Calculated properties

* Ni₁₃Au₃ (Amm2, No. 38), Pt replacing Au (next to 2 Au and 10 Ni), 1 in 6: TM electronic density of states near the Fermi level (within about 0.4 eV) 1.298 states/eV per atom, net μ_spin per cell 16.83 Bohr magnetons, maximum site-projected spin moment 0.728 Bohr magnetons
* Hf₂ZrNi₄Ge₂Si₂ (Imm2, No. 44): r2SCAN electronic density of states near the Fermi level (within about 0.4 eV) 0.358 states/eV per atom, isotropic shear modulus μ (Hill approximation) 110.2 GPa, modulus of elasticity (Hill average) 273.8 GPa, mixing energy relative to Zr₃Ni₄Ge₂Si₂ and Hf₃Ni₄Ge₂Si₂ in the Immm structure 6.841 meV atom⁻¹, Poisson's ratio (Hill) 0.242, isotropic aggregate V_P 5.897 km/s
* Hf5Zr2C7 (I4/mmm), N substituting for C (next to 2 Hf and 4 Zr), 14.3% N: rev-vdW-DF2 electronic density of states near the Fermi level (within about 0.4 eV) 0.152 states/eV per atom
* YAg9Bi2 (C2/m), neutral Y-on-Ag antisite (site 1 of 3), 36-atom cell: r2SCAN electronic density of states near the Fermi level (within about 0.4 eV) 0.422 states/eV per atom
* CaNi₃CuB (P6/mmm, No. 191), Ag replacing Cu, 1 in 6: r2SCAN+rVV10 electronic density of states near the Fermi level (within about 0.4 eV) 0.357 states/eV per atom
* CaSc2Pt3 (P4/mmm), Ni substituting for Pt (14-fold site), 1 in 12: PBEsol electronic density of states near the Fermi level (within about 0.4 eV) 0.511 states/eV per atom
* α-MoB₂, Se replacing B, 2.78% Se: r2SCAN electronic density of states near the Fermi level (within about 0.4 eV) 0.404 states/eV per atom
* ordered RuGe₀.₁₂₅Si₀.₈₇₅ (P4/mmm, No. 123), Sb replacing Si (site 5 of 5), 14.3% Sb: optB88-vdW electronic density of states near the Fermi level (within about 0.4 eV) 0.281 states/eV per atom